Simulation summary

compound & symmetry & case & functional & remark & result \\
\hline
MgCoB & P4/nmm & - & PBEsol & - & elastic constant C$_{33}$ 110.5 GPa; elastic constant C$_{44}$ 89.74 GPa; Poisson's ratio (Voigt–Reuss–Hill average) 0.201; aggregate compressional wave velocity V$_{P}$ 6.871 km/s; shear sound speed (polycrystalline) 4.202 km/s; Debye temperature from elastic wave velocities 613.3 K \\
RbSnCl$_{2}$I & P-1 & (110) surface, film thickness 4.6 Å & HLE16 & - & electron affinity (EA) 3.0 eV \\
SrMnP & P4/nmm & - & r²SCAN+rVV10 & - & electronic DOS in a window of about ±0.4 eV centered on the Fermi energy 0.511 states/eV per atom; spin polarisation in the vicinity of the Fermi level -32.97 %; maximum site-projected spin moment 2.134 μB \\
YAuCuIn & F-43m & (110) surface, film thickness 7.1 Å & HSE06 & doubtful: it includes the strain energy of another functional's geometry & specific surface energy 1.1 J m⁻² \\
scrutinyite (lead(IV) oxide) & - & C-on-Pb substitution, substitution level 1/8 & r2SCAN & - & average distance from the dopant site to its 6 nearest neighbors 1.865 Å; volume change per atom 4.348 % \\
Fe2MnGeN & I4/mcm & - & LDA & not the ground state & net magnetization 0.3 Bohr magnetons per atom \\
CaNiGa6 & P4/mmm & Zn substituting for Ga (5-fold site), 1 in 24 & r²SCAN+rVV10 & doubtful: it includes the strain energy of another functional's geometry & substitution energy 0.1 eV \\
ZrNbMo & Imma & W substituting for Mo, 25% W & r2SCAN & - & electronic DOS in a window of about ±0.4 eV centered on the Fermi energy 1.050 states/eV per atom \\
chalcopyrite silver aluminium sulfide & I-42d & In-on-Ag substitution, substitution level 1/8 & r2SCAN & - & unit-cell edge length a 5.852 Å; cell parameter along the c axis 10.20 Å; average distance from the dopant site to its 4 nearest neighbors 2.859 Å; volume change per atom 2.775 % \\
AgSn$_{2}$TeSe$_{3}$ & R-3m & neutral N interstitial, periodic cell with 28 atoms & PBEsol & - & electronic DOS in a window of about ±0.4 eV centered on the Fermi energy 0.296 states/eV per atom \\
Al$_{6}$PAs$_{3}$Sb$_{2}$ & Pm & Sn-on-Al substitution (site 2 of 6), Sn doping level: 4.17% & HSE06 & - & theoretical max. energy gap near E$_{F}$ 1.345 eV; theoretical HOMO-LUMO gap 0.000 eV \\
Hf$_{6}$ZrCN$_{6}$ & R3m & neutral vacancy on the N sublattice (site 3 of 6), pure-element reservoirs, 56-atom supercell & PBEsol & - & formation enthalpy 3.4 eV \\
Sc$_{3}$Pt$_{4}$In & R-3m & (10-10) surface, film thickness 6.6 Å & HSE12s & - & theoretical bandgap 0.0 eV \\
Ti$_{2}$CoPd & P4/mmm & - & MACE-MPA-0 (machine-learned potential) & - & elastic constant C$_{44}$ 46.71 GPa; Poisson's ratio (Voigt–Reuss–Hill average) 0.372; aggregate compressional wave velocity V$_{P}$ 4.919 km/s; shear sound speed (polycrystalline) 2.222 km/s; Debye temperature from elastic wave velocities 306.9 K \\
SbS$_{2}$ & C2/m & nanosheet, 1-layer-thick film & r²SCAN+D3(BJ) & - & cleavage energy 0.5 J m⁻² \\
W3Ge & Pm-3n & neutral W vacancy, 32-atom cell & r2SCAN & - & average displacement of first-nearest-neighbor atoms away from the defect site -0.049 Å; max. displacement of host atoms 0.160 Å \\
CdSnZn$_{2}$Te$_{4}$ & C2/m & (100) surface, film thickness 6.8 Å & optPBE-vdW & - & theoretical bandgap 0.0 eV \\
ordered Sn$_{0.25}$Ge$_{0.75}$ & R-3 & (11-20) surface, film thickness 10.3 Å & HISS & - & electronic DOS in a window of about ±0.2 eV centered on the Fermi energy 0.223 states/eV per atom \\
ordered Hg$_{0.2}$Zn$_{0.8}$S$_{0.2}$Te$_{0.8}$ & R3m & (11-20) surface, film thickness 6.4 Å & PET-OMat-S (machine-learned potential) & - & specific surface energy 0.2 J m⁻² \\
Mn$_{6}$Co$_{5}$Pt & Immm & - & vdW-DF-cx & - & electronic DOS in a window of about ±0.4 eV centered on the Fermi energy 0.795 states/eV per atom; spin polarisation in the vicinity of the Fermi level 69.87 %; maximum site-projected spin moment 2.932 μB \\
1T-Li$_{2}$NiO$_{2}$ & - & (0001) surface, film thickness 9.9 Å & LDA+U+SOC & doubtful: it includes the strain energy of another functional's geometry & specific surface energy 0.6 J m⁻² \\
Y$_{2}$HfGa$_{2}$ & P4/mbm & (100) surface, film thickness 7.3 Å & v2-sregTM & - & workfunction 3.1 eV \\
SrY2Te4 & P2/m & neutral Y vacancy (site 2 of 2), 28-atom cell, from the pure elements & PBEsol & doubtful & formation enthalpy 6.2 eV \\
Ba$_{3}$SnN & P6$_{3}$/mmc & - & optPBE-vdW & - & electronic DOS in a window of about ±0.4 eV centered on the Fermi energy 0.843 states/eV per atom \\
Sc$_{3}$ZrSn$_{2}$N$_{2}$ & P3m1 & Nb-on-Zr substitution, substitution level 1/4 & r2SCAN & - & unit-cell edge length a 3.275 Å; cell parameter along the c axis 14.50 Å; average distance from the dopant site to its 3 nearest neighbors 2.293 Å; volume change per atom -1.005 % \\
MgZrAl & - & (10-10)-cut slab, approximately 14 Å thick, indexed in the unit cell of the ordered structure & r2SCAN & doubtful: the average over energy may be far from the value at the Fermi level itself, and can even change the other way & electronic DOS in a window of about ±0.2 eV centered on the Fermi energy 0.759 states/eV per atom \\
Ag$_{4}$Mn$_{3}$Te$_{8}$ & R-3m & Al-on-Mn substitution, substitution level 1/6 & r²SCAN+rVV10 & - & electronic DOS in a window of about ±0.4 eV centered on the Fermi energy 0.444 states/eV per atom; spin polarisation in the vicinity of the Fermi level 45.38 %; total magnetic moment per cell 18.25 μB; maximum site-projected spin moment 4.167 μB \\
TiAuAl & F-43m & (110) surface, 8.5 Å film & PBEsol & - & specific surface energy 2.0 J m⁻² \\
BaNi3Zn2 & P6/mmm & - & r2SCAN & - & electronic DOS in a window of about ±0.4 eV centered on the Fermi energy 0.480 states/eV per atom \\
ZrAg$_{4}$ & I4/m & (110) surface, film thickness 18.5 Å & HSE06 & - & theoretical bandgap 0.0 eV \\
PdAuSn & I4mm & - & OFR2 & - & theoretical bandgap 0.0 eV \\
C15 ZrCo2 & Fd-3m & neutral Co vacancy, 24-atom cell, Co-rich & PBEsol & - & formation enthalpy 2.5 eV \\